rev-vdW-DF2 gives I adatom on Ni/Si-terminated NiSi(111) pre-dosed with Ni at 7.8 nm⁻² (periodic surface cell of 1.16 square nanometres) a net Bader charge on the adsorbate of -0.28 e, a work function change on adsorption of 0.16 eV and a highest harmonic wavenumber of the adsorbate of 130 cm-1.

rev-vdW-DF2 gives adsorbed SiHI<sub>2</sub> on the Si-terminated (111) surface of C54-phase TiSi<sub>2</sub> at a preadsorbed Si coverage of 8.8 atoms nm⁻² (periodic surface cell of 1.36 square nanometres) a net Bader charge on the adsorbate of -0.03 e, a work function change on adsorption of -0.08 eV and a highest harmonic wavenumber of the adsorbate of 2141 cm-1.

r2SCAN+rVV10 predicts that CoCp(CO)2 adsorbed on Si(110), with one H on each top Si atom (coverage 0.80 × 10¹⁴ cm⁻², molecular state) has a net Bader charge on the adsorbate of -0.01 e and a vacuum level shift on adsorption of -0.35 eV.

rev-vdW-DF2 predicts that AlCl3 adsorbed on Al-terminated RuAl(100) precovered with 1.9 dmbd per nm² (1.61 nm² cell, dmbd: 2,3-dimethylbutadiene) has a net Bader charge on the adsorbate of -0.46 e, a work function change on adsorption of 0.35 eV and a highest harmonic wavenumber of the adsorbate of 445 cm-1.

rev-vdW-DF2 predicts that SiF<sub>2</sub>CH<sub>3</sub>* on Si-terminated ZrSi<sub>2</sub>(021) (c < a < b) has a net Bader charge on the adsorbate of -0.28 e, a work function change on adsorption (one adsorbate per 0.92 nm²) of -0.34 eV and a highest harmonic wavenumber of the adsorbate of 3025 cm-1.

rev-vdW-DF2 predicts that HCHO on Ir(111) with 2.9 preadsorbed PF<sub>3</sub> per nm² (periodic surface cell of 1.03 square nanometres) has a net Bader charge on the adsorbate of -0.45 e, a work function change on adsorption of -0.17 eV and a highest harmonic wavenumber of the adsorbate of 2997 cm-1.

rev-vdW-DF2 predicts that HCO adsorbed on Ru(0001) precovered with 1.3 dmpd per nm² (1.59 nm² cell, dmpd: 2,4-dimethylpentadienyl) (remark: an adsorbed state may be short-lived) has a net Bader charge on the adsorbate of -0.48 e, a work function change on adsorption of -0.02 eV and a highest harmonic wavenumber of the adsorbate of 2817 cm-1.

rev-vdW-DF2 predicts that Mo((CH3)3CN)2Cl2 adsorbed on Mo(110) precovered with 9.1 CO per nm² (periodic surface cell of 1.75 square nanometres) (remark: the surface itself rearranges; the layer rearranges into a higher form than its reference, and a lower one may exist; it may split as it lands; a ligand has nearly left the adsorbed molecule) has a net Bader charge on the adsorbate of -1.18 e, a work function change on adsorption of -1.03 eV and a highest harmonic wavenumber of the adsorbate of 3090 cm-1.

rev-vdW-DF2 gives Ta(N(CH3)2)5(NH3) adsorbed on N-terminated ε-TaN(10-11) (remark: some starts fell apart, so it may be short-lived) a net Bader charge on the adsorbate of 0.02 e.

rev-vdW-DF2 predicts that HCOOH adsorbed on Rh(211) already carrying 5.6 Cl adatoms per square nanometre (periodic surface cell of 1.07 square nanometres) has a net Bader charge on the adsorbate of 0.04 e, a work function change on adsorption of -0.46 eV and a highest harmonic wavenumber of the adsorbate of 3047 cm-1.

rev-vdW-DF2 gives SiH<sub>3</sub>SiH<sub>2</sub>(ads) on Si-terminated t-MoSi<sub>2</sub>(112) (F precoverage = 14.5 nm⁻²) (periodic surface cell of 1.24 square nanometres) (remark: the surface itself rearranges; the layer rearranges into a higher form than its reference, and a lower one may exist; an adsorbed state may be short-lived; the layer has a lower arrangement that the search missed; may include a further rebuilding of the surface) a net Bader charge on the adsorbate of 0.38 e, a work function change on adsorption of -0.40 eV and a highest harmonic wavenumber of the adsorbate of 2208 cm-1.

rev-vdW-DF2 gives adsorbed AlH(CH<sub>3</sub>) on CoAl(110) (mixed Al/Co termination, CH<sub>3</sub> precoverage 6.6 nm⁻²) (periodic surface cell of 0.91 square nanometres) (remark: the layer rearranges into a higher form than its reference, and a lower one may exist) a net Bader charge on the adsorbate of 0.64 e, a work function change on adsorption of -0.07 eV and a highest harmonic wavenumber of the adsorbate of 3012 cm-1.

rev-vdW-DF2 predicts that adsorbed Al(C<sub>2</sub>H<sub>5</sub>)F on Al-terminated Ni<sub>2</sub>Al<sub>3</sub>(10-11) has a net Bader charge on the adsorbate of -0.47 e, a work function change on adsorption (one adsorbate per 1.21 nm²) of 0.16 eV and a highest harmonic wavenumber of the adsorbate of 2977 cm-1.

rev-vdW-DF2 gives OH adsorbed on Si-terminated Mo3Si(110) precovered with 14.8 O per nm² (1.35 nm² cell) (remark: the surface itself rearranges; the layer rearranges into a higher form than its reference, and a lower one may exist; the layer has a lower arrangement that the search missed) a net Bader charge on the adsorbate of -0.77 e, a work function change on adsorption of -0.33 eV and a highest harmonic wavenumber of the adsorbate of 3727 cm-1.

rev-vdW-DF2 predicts that HN(CH3)2 adsorbed on Al-terminated γ-TiAl(110) precovered with 17.5 Al per nm² (1.37 nm² cell) has a net Bader charge on the adsorbate of -0.12 e, a work function change on adsorption of -0.77 eV and a highest harmonic wavenumber of the adsorbate of 3235 cm-1.

rev-vdW-DF2 gives CH<sub>3</sub>CH(CH<sub>3</sub>)NCHCHNC(CH<sub>3</sub>)CH<sub>3</sub> on Ni(111) a net Bader charge on the adsorbate of -0.41 e, a work function change on adsorption (one adsorbate per 1.32 nm²) of -1.48 eV and a highest harmonic wavenumber of the adsorbate of 3046 cm-1.